{"compound": "CoNi5", "space_group": "P4/mmm", "method": "MS-B86bl", "magnetic moment per atom [μ_B/atom]": 0.88}
{"compound": "La2Rh3AuGa4", "space_group": "P-4m2", "system": "neutral H interstitial, 30-atom cell", "method": "DFT-HSE06", "near-Fermi-level density of states (DOS, window half-width ≈ 0.4 eV) [states/eV per atom]": 0.551}
{"compound": "Al5W", "space_group": "No. 182", "system": "substitutional Y on the W site, site fraction 1/8", "method": "DFT-r2SCAN", "near-Fermi-level density of states (DOS, window half-width ≈ 0.4 eV) [states/eV per atom]": 0.246}
{"compound": "Fe7Ni6Pt", "space_group": "No. 123", "system": "substitutional Co on the Ni site (site 2 of 3), 16.7% Co doping", "method": "DFT-r2SCAN", "near-Fermi-level density of states (DOS, window half-width ≈ 0.4 eV) [states/eV per atom]": 0.677, "spin polarization near the Fermi level [%]": -58.80, "total magnetization of the cell [Bohr magnetons]": 25.31, "highest spin moment of any atom [Bohr magnetons]": 2.952}
{"compound": "CRu2YZn2", "space_group": "No. 123", "system": "neutral interstitial Zn, periodic cell with 24 atoms", "method": "r²SCAN+D3(BJ)-ATM+SOC", "near-Fermi-level density of states (DOS, window half-width ≈ 0.4 eV) [states/eV per atom]": 0.371}
{"compound": "diiron silicide", "space_group": "No. 164", "system": "substitutional Sn on the Si site, site fraction 1/12", "method": "DFT-PBEsol", "a-axis length [angstrom]": 3.912, "length of lattice vector c [angstrom]": 4.819, "average distance from the dopant site to its 8 nearest neighbors [angstrom]": 2.496, "volume change per atom [%]": 2.438}
{"compound": "Pd2CuIn4", "space_group": "R-3m", "system": "(10-11) surface, 10.9 Å film", "method": "DFT-r2SCAN", "near-Fermi-level density of states (DOS, window half-width ≈ 0.2 eV) [states/eV per atom]": 0.371}
{"compound": "strontium orthogermanate", "space_group": "No. 70", "system": "(010) face, thickness t = 10.4 Å", "method": "DFT-HSE06", "calculated band gap [eV]": 4.19}